First-principles data

loss of F⁻ from CF3NO on gas-phase electron attachment to leave neutral CF2NO, parent molecule: trifluoronitrosomethane | ωB97M-V//ωB97X-D3(BJ) (remark: not checked against measurements) | thermochemical onset at 0 K: 0.95 eV
a single Mo adatom on α-cristobalite SiO2(101) with 4.9 F per nm², unreacted with the surface | PBEsol (remark: the same calculation in r2SCAN+rVV10 missed its lab check; rests on an intact structure that is metastable against reacting with the surface) | adatom binding energy E_b, free-atom reference (positive = bound): 0.06 eV
dissociation of adsorbed RuO4 into adsorbed RuO3 and O on NH-precovered Ru(0001) (7.9 NH per nm²), in-plane cell area 1.02 nm² | r2SCAN+rVV10//rev-vdW-DF2 (remark: the same calculation in rev-vdW-DF2 missed its lab check on clean surfaces' barriers; the layer rearranges into a higher form than its reference, and a lower one may exist; an adsorbed state may be short-lived) | transition-state energy relative to the adsorbed reactant: 0.14 eV
gaseous SiMe3(Me-amd)⁺, doublet, cation of: (N,N'-dimethylacetamidinato)trimethylsilane | ωB97X-D3(BJ) | distance between the central Si atom and a coordinating C atom: 1.852 Å | minimum Si–N distance between central atom and ligand: 1.902 Å | maximum centre-to-ligand Si–N distance: 2.825 Å | minimum bond angle θ(C–Si–C): 110 deg | largest carbon–silicon–carbon bond angle: 117 deg | smallest angle subtended at silicon by its carbon and nitrogen neighbours: 80 deg
gas-phase reaction InMe2(OiPr) → InMe2 + OiPr | a collision-limit estimate on r2SCAN-D4//PBE0-D3(BJ) (remark: not checked against measurements) | common logarithm of an upper bound on the high-pressure-limit rate constant in s⁻¹ at 200 °C: -15.8 | common logarithm of an upper bound on the high-pressure-limit rate constant in s⁻¹ at 300 °C: -9.6 | common logarithm of an upper bound on the high-pressure-limit rate constant in s⁻¹ at 400 °C: -5.3
gas-phase reaction Ru(dmpd)2 → Ru(CH3C(CH2)CHC(CH2)CH2) + Hdmpd, Hdmpd: 2,4-dimethyl-1,3-pentadiene, dmpd: 2,4-dimethylpentadienyl | transition-state theory on r2SCAN-D4//PBE0-D3(BJ) with Lindemann falloff (remark: the same calculation in ωB97M-V missed its lab check on main-group rates; the saddle lies below the separated products) | log10(k_max / s⁻¹) at 300 °C in 100 Pa N2, with k_max an upper bound on the rate constant: -14.3
monoclinic (P21/c) Hf0.5Zr0.5O2 with Ge on 6.25% of the cation sites, clamped to the polar phase's (001) plane at +2% biaxial strain, in its own lowest orientation, one quasi-random Hf15Zr15Ge2O64 cell | r2SCAN+rVV10 (remark: not checked against measurements) | mean static dielectric constant at fixed strain: 18.9 | clamped out-of-plane static permittivity, with the long and twofold axes both in the film plane: 21.3 | direction-averaged optical permittivity: 4.69 | lowest principal static dielectric constant at constant strain: 16.1 | second-largest principal static permittivity at constant strain: 19.3 | largest eigenvalue of the static dielectric tensor at fixed strain: 21.3
Ni(CH3C(O)CHC(CH2)O)* → Ni* + CH3C(O)CHC(CH2)O* on Ni/Si-terminated NiSi(111) | harmonic transition-state theory on r2SCAN+rVV10//rev-vdW-DF2 (remark: the same calculation in rev-vdW-DF2 missed its lab check on barriers) | log10 k_fwd (s⁻¹) at 200 °C: 4.0 | log10 k_fwd (s⁻¹) at 300 °C: 5.5 | log10 k_fwd (s⁻¹) at 400 °C: 6.6 | base-10 logarithm of the per-site reverse rate constant in s⁻¹ at 300 °C and unit coverages: 1.4
TiN(001)/amorphous HfO2/TiN(001), Ti atom (bonded to 5 N at 2.03 to 2.12 Å; 2.2 Å from the defect's centre; 2.1 Å into the electrode from the electrode's outer plane) at an N vacancy (4.2 Å into the electrode from the electrode's outer plane) in a stack | LAK ΔSCF on r2SCAN geometries (remark: atoms' shifts narrowly missed their lab check; one small model of the interface; the stack has a lower, rebuilt form) | Ti 2p chemical shift relative to the same atom in the absence of the defect: -0.25 eV
gas-phase dissociation InMe(acac) → In(acac) + CH3, acac: acetylacetonato | PBE0-D3(BJ)//ωB97X-D3(BJ) (remark: not checked against measurements) | dissociation energy at 0 K: 0.74 eV
wurtzite AlN (P63mc), Ti on Al's site, neutral, 1 unpaired electron, 1e20 defects/cm³, averaged over directions | PBEsol (partly with r2SCAN force constants) + T-matrix and Boltzmann transport (remark: the same calculation in r2SCAN missed its lab check; leaves out scattering by the defect's spin or reorientation; the force constants are rough; sensitive to a small gap between the defect's levels) | lattice thermal conductivity (T = 300 K, boundary mean free path Λ_b = 20 nm): 29.2 W m⁻¹ K⁻¹ | lattice thermal conductivity (T = 300 K, boundary mean free path Λ_b = 100 nm): 61.1 W m⁻¹ K⁻¹ | lattice thermal conductivity (T = 300 K, boundary mean free path Λ_b = 1000 nm): 96.8 W m⁻¹ K⁻¹
amorphous SiO2 on amorphous InGaZnO4 (model 2), Si atom (bonded to 3 O at 1.62 to 1.64 Å and 1 In at 2.65 Å; 1.3 Å from the defect's centre; 1.2 Å into the amorphous SiO2 from the interface) at an O vacancy (charge 0; 0.4 Å into the amorphous SiO2 from the interface) in a stack | r2SCAN ΔSCF on HSE06 geometries (remark: atoms' shifts narrowly missed their lab check; one small model of the interface; includes a wider rearrangement of the stack; the frozen core made Si's shifts 12% too large in test molecules) | ΔE_B(Si 2p) referenced to the average line position inside the a-SiO2 layer without the defect: -1.12 eV